Simulation summary

H-terminated 4H-SiC(0001) (one H per surface Si atom), reaction Si-H* + aniline → Si-NHPh* + H2, 0.98 nm² of surface per supercell | rev-vdW-DF2//r²SCAN+rVV10 (remark: r2SCAN+rVV10 missed its lab check on barriers; on the hexagonally stacked one of this polytype's two terraces) | activation barrier (from the adsorbed state) 2.02 eV | transition-state energy (relative to the separated reactants) 1.59 eV
amorphous InGaZnO4 of low density (5.53 g/cm³), Zn atom (neighbours O at 1.94, 2.00 and 2.03 Å; nearest metal Zn at 2.74 Å; 2.17 Å from the defect) at an O vacancy holding one H (charge 0; as H on metal; the missing O was bonded to 3 In and 1 Zn; nearest metals In at 1.8 Å, Zn at 2.2 Å, In at 2.5 Å, In at 2.7 Å and In at 2.8 Å) | r2SCAN meta-GGA (remark: not checked against measurements; a learned potential made the glass; it may ionize in a larger cell; the isotropic part lacks core polarization; this form is never the stable one in HSE06) | isotropic ⁶⁷Zn hyperfine coupling 250 MHz | principal ⁶⁷Zn hyperfine value (smallest in size) 237 MHz | principal ⁶⁷Zn hyperfine value (middle in size) 242 MHz | principal ⁶⁷Zn hyperfine value (largest in size) 269 MHz
single Ru adatom on Ru(0001), with a full layer of H in fcc hollows, including reactions with the surface | GGA-PBEsol (remark: the same calculation in r2SCAN+rVV10 missed its lab check; it reacts with the surface, and a lower structure may well be missing) | binding energy against the free atom (positive if bound) 4.84 eV
ferroelectric orthorhombic hafnium oxide, Al-on-Hf substitution (Al$_\text{Hf}$), spin-1/2 center with charge 0 and roughly C1 symmetry | DD-PBE0 on HSE06 geometries (remark: a lower, rearranged state exists; the electron may be partly the host's own) | net spin on all the Al atoms -0.01 electrons | net spin on all the Hf atoms -0.02 electrons | net spin on all the O atoms 1.03 electrons